rhodium silicide (P2₁3), complex of one Si atom on an Rh site and one Rh vacancy / r2SCAN (remark: this method missed its lab check on diffusion in compounds; a lower path may exist) / migration barrier E_m: 2.75 eV / activation energy for diffusion (formation + migration), stoichiometric crystal at 300 °C: 7.74 eV
Ti2AlN (P63/mmc), Co migration by the interstitial mechanism / r2SCAN (remark: not checked against measurements) / barrier to migration parallel to the (001) plane: 0.39 eV / upper limit on the migration energy for diffusion in all three dimensions: 5.36 eV / transition-state solution energy of Co, highest saddle, vs. elemental bulk Co: 1.85 eV
Al surface vacancy on AuAl(001) (P21/m, Al-terminated), ideal cut, lowest-energy termination, cell with β = 92° / RPBE (remark: the same calculation in r2SCAN missed its lab check on pure metals' adatoms; its lowest form is 2 × Al vacancy plus Al on Au's site plus Au on Al's site plus Al adatom; a lower form of the defect may exist; may depend on the cell's size; this ideal face wouldn't be stable in equilibrium) / activation energy for migration along [010]: 0.63 eV / diffusion barrier along [010] measured from the lowest-energy metastable state on the pathway: 0.21 eV
diffusion of the Ir self-interstitial along the Σ5 (310)[001] symmetric tilt grain boundary in CsCl-type IrAl / RPBE (remark: not checked against measurements) / migration energy barrier in the [001] direction: 2.09 eV
3C-silicon carbide, interstitial nitrogen diffusion, path: the lowest for long-range travel, charge +1 / r2SCAN (remark: a change of spin could lower the barrier; not checked against measurements) / migration barrier E_m: 2.71 eV / migration volume (positive if pressure raises the barrier): -1.4 Å^3 / rate of change of the diffusion barrier with equibiaxial tensile strain in the (001) plane, lowest value over orientations: -58 meV/% / strain derivative of the migration barrier for biaxial strain in the (001) plane (tensile positive), maximum over orientations: 197 meV/% / lowest (signed) strain coefficient of the migration energy among orientations, under uniaxial tension along [110]: -64 meV/% / upper limit over orientations of the slope of hopping barrier versus tensile strain, uniaxial loading along [110]: 137 meV/%
hexagonal La2O3 (P-3m1), Sb migration by the interstitial mechanism, path: the lowest for long-range travel within one plane, charge -1 / HSE06 (remark: not checked against measurements) / migration barrier E_m: 0.01 eV / migration volume (positive if pressure raises the barrier): 9.0 Å^3 / dE_m/dε for in-plane biaxial strain, (001) plane (ε > 0 in tension): 11 meV/% / lowest (signed) strain coefficient of the migration energy among orientations, under uniaxial tension along [100]: -7 meV/% / upper limit over orientations of the slope of hopping barrier versus tensile strain, uniaxial loading along [100]: 14 meV/%
dinickel silicide (Pnma), V_NiV_Si / PBEsol (remark: the same calculation in r2SCAN missed its lab check on diffusion in compounds; a lower path may exist) / migration barrier along the a axis: 0.96 eV / E_a for diffusion ∥ a, including the formation energy, stoichiometric material at 300 °C: 2.93 eV / activation energy for a-axis migration, measured from the lowest-lying metastable configuration on the path: 0.87 eV / activation energy for migration along [010]: 1.05 eV / activation energy Q for diffusion ∥ b, defect formation energy plus migration barrier, stoichiometric compound at 300 °C: 3.02 eV / migration barrier along the b axis relative to the lowest metastable state on the path: 0.92 eV
lone aluminum atom adsorbed on the (111) plane of its own fcc crystal (Al), ideal cut / r2SCAN (remark: this method missed its lab check) / diffusion barrier E_m: 0.06 eV / activation energy of diffusion, formation plus migration: 1.02 eV